DFT results

When B20 CoSi (-3% biaxial strain in the (001) plane, other dimensions held) is calculated with PET-MAD-S 1.6 (machine-learned potential), the energy relative to the unstrained cell is 33.08 meV/atom and the mean in-plane stress, positive in tension is -18.37 GPa.

When triclinic SnHfSiO6 [P1, triclinic] is calculated with PBE0@PBE, the calculated smallest direct gap is 5.930 eV.

When cubic Sn3Ge5 [P-43m, cubic] is calculated with MACE-MPA-0 (machine-learned potential), the Vickers hardness (empirical estimate) is 3.258 GPa, the longitudinal speed of sound in a polycrystal is 3.870 km/s, the transverse speed of sound in a polycrystal is 1.989 km/s and the elastic Debye temperature is 220.0 K.

When monoclinic SnGe4SiN8 [C2/m, monoclinic] is calculated with DFT (PBE), the calculated band gap is 1.21 eV.